Computed values

| crystal | case | theory | force pulling the N back (at 4.2 fs) [eV/Å] | force pulling the N back (at 8.77 fs) [eV/Å] | force pulling the N back (at 13.06 fs) [eV/Å] | force pulling the N back (at 19.04 fs) [eV/Å] | force pulling the N back (at 26.53 fs) [eV/Å] | force pulling the N back (at 36.09 fs) [eV/Å] |
|---|---|---|---|---|---|---|---|---|
| GaN(0001) with three Cl for every four top Ga atoms | recoil ejection of N from the surface, 12.44 eV N recoil perpendicular to and away from the surface, site 2.76 Å below the outermost atom, 4 N–Ga surface bonds, cell area 1.05 nm², 0 K, one run | r2SCAN molecular dynamics | 3.96 | 4.36 | 4.39 | 4.20 | 3.40 | 2.01 |